DFT results

* CGe2Si5 in I-42m, +1.5% shear strain between [110] and [001]: HISS calculated band gap 1.02 eV
* TiVN2 in C2/m, #12: PBEsol calculated band gap 0.00 eV
* Sc2In2S in R-3m, #166, under uniaxial strain of -1.5% in the [11-20] direction: r²SCAN calculated band gap 0.00 eV
* WN2 in Fd-3m, #227, ε_biax = +3.6% in the (001) plane: DD-r2SCANH calculated band gap 1.06 eV